First-principles data

Calculations on CoTiO3 (R-3, rhombohedral) with r2SCAN+U yield a cv at 298 K of 0.612 J/g·K. Calculations on K2AgP (Cmcm, orthorhombic) with r2SCAN+rVV10 yield a cv at 298 K of 0.441 J/g·K. Calculations on Cu3Mo2O9 (Pnma) with DFT-r2SCAN yield a cv at 298 K of 0.504 J/g·K. Calculations on SrMn2F6 (P-31m, trigonal) with r2SCAN+U yield a cv at 298 K of 0.641 J/g·K. With r2SCAN+rVV10, we obtain for Sr6TeSe3S2 (C2/m, monoclinic) a cv at 298 K of 0.303 J/g·K. Calculations on Gd3InO6 (Cmc21, orthorhombic) with DFT-r2SCAN yield a cv at 298 K of 0.301 J/g·K. Calculations on Sr3CaCu2O6 (Cm, monoclinic) with DFT-r2SCAN yield a cv at 298 K of 0.484 J/g·K. Calculations on ZnIn2Te3S (P1, triclinic) with r2SCAN+rVV10 yield a cv at 298 K of 0.235 J/g·K.